First-principles data

ZrO2 in the polar orthorhombic phase (space group Pca2_1, No. 29) with uncompensated V_O on 1.56% of O sites, (001) film, 0% biaxial strain, Zr32O63 supercell, uniform switching with O crossing the cation planes via Pbcm | r²SCAN (remark: the same calculation in r2SCAN+rVV10 missed its lab check; real films switch at far lower fields) | intrinsic Ec from the steepest slope of the path (forward): 14.2 MV/cm | theoretical intrinsic coercivity from the steepest slope of the polarization-reversal path, backward: 14.3 MV/cm
a bilayer of H-MoSeTe (Se-Mo-Te from the bottom) in AbA CbC stacking, sites lettered from the bottom, anions in capitals | r²SCAN+rVV10 (remark: not checked against measurements) | stacking energy relative to AbA BaB: 26.55 meV per unit cell | ΔV (top vacuum − bottom vacuum): 1395.9 mV | net number of electrons transferred per unit area from the lower layer to the upper layer: 5.63 ×10¹² cm⁻²
N on O's site near the interface of SiO2 on Si(001), within a-SiO2, 1.3 Å beyond interface 2, first shell of 2 Si | HSE (remark: one site in one model; one charge is only metastable; includes a wider rearrangement of the stack; this method missed its lab check) | ε_vert(0→-1) − EV(Si): 0.52 eV | reorganization energy in the final charge state, q = 0 → -1: 0.78 eV | mass-weighted distortion ΔQ (0/-1): 1.9 amu^½ Å
SiH2CH3 adsorbed on Ni/Si-terminated NiSi(111) precovered with 1.9 dmap per nm², 1.54 nm² cell, dmap: 1-dimethylamino-2-propoxide | rev-vdW-DF2 (remark: the layer has a lower arrangement that the search missed) | d_min(Si_ads-Si_surf): 2.35 Å | intra-adsorbate C–H bond length: 1.10 Å | intra-adsorbate C–Si bond length: 1.89 Å | longest intra-adsorbate Si-H bond length: 1.51 Å
reconstructed hydroxylated tetragonal SrTiO3(001), SrO-terminated, with OH bridging two Sr and lattice OH, after replacing 3.3 OH per nm² by Cl, reaction OH(surface) + 1/2 Cl2(g) → Cl(surface) + 1/2 O2(g) + 1/2 H2(g), surface unit cell of 1.21 nm² | RPBE//r²SCAN+rVV10 (remark: not checked against measurements) | mean energy change of the reaction on going from zero to this coverage: 0.55 eV
amorphous Al2O3 between TiN(001) electrodes with 5.2 more O per nm², N atom (bonded to 5 Ti at 2.04 to 2.20 Å; 2.3 Å from the defect's centre; in the electrode's outer plane) at Si on Al's site (2.2 Å into the amorphous Al2O3 from the electrode's outer plane) in a stack | r²SCAN ΔSCF (remark: atoms' shifts narrowly missed their lab check; one small model of the interface; the stack has a lower, rebuilt form) | N 1s core-level shift relative to the same atom in the defect-free structure: 0.05 eV
a free-standing (112) film of 8 cation layers cut from tetragonal (P42/nmc) Hf0.5Zr0.5O2, indexed on a 3.6 × 3.6 × 5.2 Å cell, Hf and Zr in alternate planes, with 3 HCl taken up on each face per 37 Å² cell | r²SCAN+rVV10 (remark: the same calculation in HSE06 missed its lab check; it may have no barrier to the lower form; sensitive to the arrangement of H; only metastable; the k-mesh can miss a band edge) | ionization energy from the bulk VBM at the surface with the higher vacuum level: 9.03 eV | ionisation potential from the bulk valence band maximum at the lower-vacuum-level face: 8.88 eV
single Ta adatom at a square-microfacet (A-type) step on the Rh(111) surface | GGA-PBEsol (remark: the adatom is metastable, as it's lower once it enters or rearranges the surface) | E_step − E_terrace (adatom at the lower step edge): -1.265 eV
molybdenum mononitride (Pnma, no. 62), lanthanum diffusing by the vacancy mechanism, Mo-site substitution plus Mo vacancy, b < c < a cell convention | RPBE on r²SCAN geometries (remark: not checked against measurements; the perfect host can distort, which makes this less sure; a structure wasn't relaxed in its final electronic state; activation energies built on it missed their lab check) | migration energy along [010]: 3.33 eV | upper-bound migration barrier for diffusion in the (100) plane: 3.76 eV | upper bound on the 3D migration barrier: 3.95 eV | energy of the highest solute–vacancy exchange transition state above the lowest-energy solute–vacancy pair: 0.19 eV
C on Ga's site with added H near the interface of Al2O3 on GaN(0001), depth 5.9 Å in the GaN, Ga-polar (0001) face against Al2O3, interface 1 | r²SCAN (remark: one site in one model; shallow levels aren't counted; the passivant doesn't stay bonded at the defect) | stable defect charge at EF − EV = 0, with EV that of GaN: 2 e | q(EF = E_CBM), GaN: 0.00 e
gaseous VCl, name: vanadium monochloride | binary-encounter-Bethe (BEB) theory on G0W0 levels//ωB97X-D3(BJ) (remark: not checked against measurements) | σ_max (total electron-impact ionization): 8.68 Å² | electron energy at the ionization cross section maximum: 68 eV
fourth transition state in the aqueous cleavage of the Si-O bond of Si(C(CH3)3)(OH)2-OSiH3 (a cluster model of a low-k film or a silane's monolayer) by HF with H3O⁺, 3 further explicit waters, etchant at 1 mol/L, its parts already together, associative path; at this point: Si-O breaks | B3LYP-D4/C-PCM | Si(central)–O(leaving) bond length: 2.396 Å | magnitude of the imaginary frequency ν‡: 104 cm-1
MoP (P-6m2), Au migration by the interstitial mechanism | RPBE on r²SCAN geometries (remark: not checked against measurements) | in-plane migration barrier, (001) plane: 1.24 eV | barrier to long-range 3D migration: 2.02 eV | formation energy of the highest transition state for Au migration, referenced to bulk Au: 8.13 eV | E_int − E_min, with E_int for the true interstitial and E_min for the lowest-energy form, on a host site: 0.47 eV | diffusion barrier between interstitial sites, excluding paths that rest on a host atom's site: 1.55 eV
tantalum(IV) carbide (Fm-3m, no. 225), carbon-site beryllium | r²SCAN (remark: not checked against measurements) | solution energy of Be relative to bulk Be and diamond: 1.96 eV
anatase (titanium(IV) oxide), oxygen-site nitrogen, net magnetization 0 μB (q = +5), 1 μB (q = +4) | HISS + one-dimensional multiphonon theory with HSE06 coupling (remark: it has rearranged away from the named sites; one charge is never the lowest (negative U); an unsure charge correction; the host also self-traps holes; such values missed their lab check badly, and real capture can be far faster) | hole-capture cross section of the +4 charge state at 300 K, direct multiphonon process: 1.4e-20 cm²
amorphous In-Ga mixed oxide with a molar In-to-Ga ratio of 2:1, In atom (bonded to 6 O at 2.08 to 2.41 Å), non-defective cell, melt-quench realization 8 | r²SCAN (remark: such values missed their lab check, which had only other elements; a learned potential made the glass) | ¹¹⁵In quadrupolar coupling constant C_Q: 310 MHz | asymmetry ηQ of the quadrupole coupling tensor: 0.34
magnesium monoxide, vacancy on the oxygen sublattice, net magnetization 0 μB (q = +2), 1 μB (q = +1) | DD-r²SCAN (remark: such values missed their lab check) | emission bandwidth at 0 K for electron capture by a center of charge +2: 0.71 eV | photoluminescence linewidth at 0 K for recombination of a valence-band hole with the defect in charge state +1: 0.70 eV
amorphous Ga-Zn mixed oxide with a molar Ga-to-Zn ratio of 1:5, Zn atom (bonded to 4 O; 3.75 Å from the defect) at interstitial H (charge +1; as a hydroxyl; nearest metals Zn at 2.4 Å, Zn at 2.5 Å, Zn at 2.5 Å, Zn at 2.6 Å and Zn at 2.6 Å) | HSE06 on r²SCAN geometries (remark: such values missed their lab check; a learned potential made the glass) | ⁶⁷Zn quadrupole coupling C_Q (eQV_zz/h): 20.4 MHz
Mo diffusion along the (20-21)[1-210] symmetric tilt grain boundary in hcp Ru | r²SCAN (remark: this method missed its lab check) | E_seg relative to the most stable bulk Ru site (negative = bound): -0.21 eV
cleavage of SiH3Cl* into SiH3* and Cl* on CoSi(100) with Co/Si termination and 8.5 preadsorbed Cl per nm², 1.17 nm² surface supercell | r²SCAN+rVV10//rev-vdW-DF2 (remark: the same calculation in rev-vdW-DF2 missed its lab check on clean surfaces' barriers; the surface itself rearranges; an adsorbed state may be short-lived; the saddle has no imaginary mode on a rigid slab; the layer rearranges into a higher form than its reference, and a lower one may exist; the slab's lower magnetic state isn't used) | activation energy (Ea) relative to the adsorbed reactant state: 3.39 eV
CHCHCCHCO/Ir(100) adsorption system | rev-vdW-DF2 | nearest-neighbour C_ads–Ir_surf distance: 2.03 Å | intra-adsorbate C–H bond length: 1.10 Å | d_max(C-C) within the adsorbate: 1.50 Å | intra-adsorbate C–O bond length: 1.22 Å
polar orthorhombic HfO2 (space group 29) with cation-site Ba at 6.25% and compensating O vacancies on 3.12% of the O sublattice, (111) thin film under -2% biaxial strain, one quasirandom Hf30Ba2O62 supercell | LDA (remark: not checked against measurements) | computed E_gap (counting any defect levels): 3.76 eV
unmodified TiN (100) surface, ordered monolayer of C6H6O (R-OH → RO* + ½ H2, R = phenyl), Γ = 3.74 molecules nm⁻², 1/cell | r²SCAN+rVV10 on rev-vdW-DF2 geometries (remark: not checked against measurements) | monolayer formation energy per molecule from the uncoated substrate and the vapor (negative values favorable): -1.83 eV | φ (uncoated substrate): 2.80 eV
Al2O3/Al0.25Ga0.75N(0001), Al atom (bonded to 5 O at 1.81 to 1.98 Å and 1 F at 2.10 Å; bonded to the added F; 1.8 Å into the amorphous Al2O3 from the interface at the Ga face (0001) of Al0.25Ga0.75N) at an O vacancy with added F (charge +1; 0.8 Å into the amorphous Al2O3 from the interface at the Ga face (0001) of Al0.25Ga0.75N) in a stack | PBEsol ΔSCF on HSE06 geometries (remark: atoms' shifts narrowly missed their lab check; one small model of the interface; the glass has partly ordered; the frozen core made Al's shifts 12% off in test molecules; includes this model's interface dipole) | Al 2p core-level shift relative to the mean binding energy inside defect-free Al0.25Ga0.75N: 1.53 eV | initial-state part of ΔEB(Al 2p) w.r.t. the mean EB of interior sites in Al0.25Ga0.75N with the defect absent: 0.93 eV | screening part of ΔBE(Al 2p) vs. avg. BE inside defect-free Al0.25Ga0.75N: 0.60 eV